Calculations on a (11-20)-oriented MgIn2TiN4 surface in P-6m2, #187 (d_slab = 8.8 Å) with DFT-HSE06 yield an ionization potential of 4.86 eV.
With PBE+D3(BJ), we obtain for a (001)-oriented LiAgF4 surface in P21/c, #14 (d_slab = 4.0 Å) an ionization potential of 8.45 eV.